First-principles data

Crystal	System	Method	Remark	¹¹⁵In isotropic hyperfine coupling constant [MHz]	Principal value of A(¹¹⁵In) with the smallest magnitude [MHz]	Intermediate-magnitude principal value of the ¹¹⁵In hyperfine tensor [MHz]	A$_{max}$(¹¹⁵In) (hyperfine principal value of largest magnitude) [MHz]
InGaZnO$_{4}$ in the amorphous phase	In atom (neighbours O at 2.15, 2.15, 2.28, 2.28 and 2.43 Å; nearest metal Zn at 2.98 Å; 1.89 Å from the defect) with the most spin in its sphere at an O vacancy (charge +1; the missing O was bonded to 1 In, 1 Ga and 1 Zn; nearest metals In at 1.9 Å, Zn at 2.1 Å, Ga at 2.3 Å, In at 3.0 Å and In at 3.4 Å)	LAK on r2SCAN geometries	not checked against measurements; a learned potential made the glass; it may ionize in a larger cell; the isotropic part lacks core polarization; this form is never the stable one in HSE06	3415	3360	3365	3522